WC run on CoCuAgAl2 (space group Cmcm) (remark: doubtful: it includes the strain energy of another functional's geometry) finished: mixing energy relative to CoCu2Al2 and CoAg2Al2 in the I4/mmm structure = 28.17 meV atom⁻¹